Computed values

When Nb6AgPd3 (space group Amm2) is calculated with r2SCAN, the DOS within ~0.2 eV of EF is 0.716 states/eV per atom, the VRH shear modulus G is 60.28 GPa, the E_VRH is 162.6 GPa, the Voigt-Reuss-Hill Poisson ratio ν_VRH is 0.349, the longitudinal wave speed cL in a polycrystal is 5.194 km/s and the transverse wave speed cT in a polycrystalline solid is 2.503 km/s. We ran PBEsol on Sr2Ru4CuSb3 (space group P-4m2) and found that its DOS within ~0.2 eV of EF is 0.727 states/eV per atom. When Fe3CoMn2 (space group C2/m) (-0.8% biaxial strain in the (001) plane) is calculated with PBEsol (remark: doubtful), the DOS within ~0.2 eV of EF is 1.287 states/eV per atom, the spin polarization near the Fermi level is 0.06 %, the highest spin magnetic moment among all atomic sites is 1.461 μ_B, the E_strained − E_unstrained is 1.751 meV/atom and the average in-plane normal stress (+ tensile, − compressive) is -3.266 GPa. Experimentally, unstrained V2O3 (R-3c) has an ordered moment of 1.2 μB (for V). We ran LDA on rhombohedral divanadium trioxide (+1% biaxial strain in the (11-20) plane, other dimensions held) and found that its DOS within ~0.2 eV of EF is 0.687 states/eV per atom, its spin polarization near the Fermi level is 54.88 % and its highest spin magnetic moment among all atomic sites is 0.951 μ_B.